Simulation summary

Compound	Case	Theory	Remark	Position of the band's lowest-lying mode in the harmonic approximation [cm⁻¹]	Harmonic wavenumber of the highest mode in the band [cm⁻¹]
α-cristobalite SiO2(101) with 4.9 single silanols per nm²	band of the umbrella of CH3 bonded to Si (3 modes per cell) at the reacting site before the step O-SiMe3* + Sn(NMe2)4 → O-Sn(NMe2)3* + SiMe3(NMe2) (earlier: SiMe3(NMe2) binds at O-H and loses NMe2 as HNMe2), 1.6 nm² cell	r2SCAN+rVV10	such values missed their lab check in r2SCAN+rVV10	1268	1279